Simulation summary

V_N near the interfaces of SiO2 on polar-terminated Al0.25Ga0.75N, 0.7 Å into the Al0.25Ga0.75N from interface 2, the N face, (000-1), of Al0.25Ga0.75N against SiO2, at a site bonded to 1 Al + 2 Ga + 1 Si by TASK (remark: one site in one model; the defect moves or rebonds away from this site; includes a wider rearrangement of the stack; the same calculation in HSE06 missed its lab check) => +3/+1 trap level above the Al0.25Ga0.75N valence band edge 1.08 eV
a Ga vacancy near the interface of Si3N4 on the polar faces of Al0.25Ga0.75N, 3.2 Å into the Al0.25Ga0.75N from interface 1, the metal face, (0001), of Al0.25Ga0.75N against Si3N4 by TASK (remark: one site in one model; a metastable level in HSE06; a broken-symmetry spin state; the same calculation in HSE06 missed its lab check) => +1/0 trap level above the Al0.25Ga0.75N valence band edge 0.29 eV